{"compound": "FePtNi6", "space_group": "Cmcm", "system": "(010) in-plane biaxial strain of +1.5%", "method": "rVV10", "N(E) within ~0.4 eV of EF [states/eV per atom]": 1.200, "spin polarization near EF [%]": -51.58, "highest spin magnetic moment among all atomic sites [μB]": 2.851}
{"compound": "MnTe", "space_group": "Cmcm", "method": "LDA", "N(E) within ~0.4 eV of EF [states/eV per atom]": 0.895, "highest spin magnetic moment among all atomic sites [μB]": 3.312, "experimental value": "MnTe (NiAs type, P63/mmc): ordered moment = 5 μB (for Mn)"}
{"compound": "TaNbCN", "space_group": "R-3m", "system": "R-3m atomic arrangement with 12% mixed pairs", "method": "r2SCAN", "N(E) within ~0.4 eV of EF [states/eV per atom]": 0.285}
{"compound": "CuIn2Al3O8", "space_group": "Cm", "system": "+1.6% biaxial strain in the (001) plane", "method": "LDA", "remark": "doubtful", "N(E) within ~0.4 eV of EF [states/eV per atom]": 0.106}
{"compound": "Ti2PdNiSi2", "space_group": "P21/m", "method": "PBE", "remark": "doubtful: the average over energy may be far from the value at the Fermi level itself, and can even change the other way", "N(E) within ~0.4 eV of EF [states/eV per atom]": 0.535}
{"compound": "PbSi5C6", "space_group": "P3m1", "method": "LDA", "N(E) within ~0.4 eV of EF [states/eV per atom]": 0.045}
{"compound": "TaSiC2", "space_group": "Pm", "method": "PBEsol", "N(E) within ~0.4 eV of EF [states/eV per atom]": 0.353}
{"compound": "NbWS2Se2", "space_group": "Pm", "method": "PBEsol", "N(E) within ~0.4 eV of EF [states/eV per atom]": 0.378}